formula  symmetry  case  experiment  functional  remark  electron band mass [mₑ]
CuS₂O₇  P1̄, no. 2  -  -  r2SCAN  doubtful  2.63
SnSi₅C₆  R3, no. 146  under uniaxial strain of -1% in the [0001] direction  -  r2SCAN  -  0.38
trigonal Ge₂Bi₂Te₅  -  biaxial ε∥ = -2.4%, (0001) plane  -  rev-vdW-DF2  -  0.14
Nb₉AsO₂₅  P4/n, no. 85  -  -  PBEsol  -  0.95
SrO₂  I4/mmm, no. 139  -  -  MVS  -  0.59
ZnS  P3m1, no. 156  biaxial ε∥ = -2.4%, (112̄0) plane  unstrained ZnS (phase not stated): electron mass = 0.28 m_e (300 K)  HSE06  -  0.20
C₄H₁₆Cl₆N₂Pt  Immm, no. 71  -  -  WC  doubtful  2.73
AgAlGeS₄  P1, no. 1  -  -  LDA  -  1.58
RbVN2  Fd-3m  -  -  r2SCAN  -  0.26
MoWN4  P-6m2  +3% biaxial strain in the (11-20) plane, other dimensions held  -  HSE06  -  0.61
XeC₂O₄F₂  C2/m, no. 12  -  -  HSE12  -  2.20
C₂₂H₁₀Cl₄N₂  P1̄, no. 2  1 GPa  -  rVV10  -  1.66
Ba₃SSe₂  P3̄m1, no. 164  -  -  LDA  -  0.38
ZrSnSi₂O₈  I4̄, no. 82  ε_biax = +3% in the (001) plane, all other strains zero  -  LDA  -  0.44
ZnHfF6  P-31c  -  -  LDA  -  0.54
K₃AsS₄  I4̄3m, no. 217  -  -  LDA  -  0.61